r²SCAN gives BSbO4 (I41/amd) a computed band gap of 2.40 eV.
PET-OMat-S+D3(BJ) (machine-learned potential) predicts that S1 Se1 Si1 (No. 156) (at the lattice parameters of GeSSe) has a c44 of 4.61 GPa and a polycrystalline Poisson's ratio ν (Hill average) of 0.180.
RPBE predicts that Ca2 La1 O6 Ru1 (No. 148) (remark: not the ground state) has a cell volume per atom of 14.7 Å³/atom.
rev-vdW-DF2 gives As1 F1 Sn1 (No. 156) (under an applied pressure of 2 GPa) a cell volume per atom of 20.3 Å³/atom.
B3LYP gives ordered In0.5Ga0.5As (No. 156) (remark: doubtful: the run may have ended in a false, metastable or unconverged electronic or spin state) a computed band gap of 0.56 eV. When In0.5Ga0.5As (alloy, F-43m) is measured, the band gap is 0.75 eV.
r²SCAN gives As1 Ga4 P2 Sb1 (No. 38) a maximum first-shell Sb–neighbour separation r_max of 2.574 Å.
HSEsol predicts that In2 O8 P1 V1 (No. 38) has a computed band gap of 4.50 eV.
GLLB-SC gives ordered Mg0.5Cd0.5Te (No. 156) a computed band gap of 2.50 eV.
optB88-vdW predicts that Hg8 Pd1 V3 (No. 123) has a computed band gap of 0.00 eV.
PBE gives In3 O4 (No. 227) a bulk modulus B of 121 GPa.
HSE06@PBE predicts that Li2TaNbO6 (R3) (R3 order with 23% unlike pairs) has a computed band gap of 4.00 eV.
MACE-MPA-0 (machine-learned potential) predicts that Co2 Cu1 Fe2 Ni7 (No. 115) has a formation enthalpy of -0.03 eV/atom.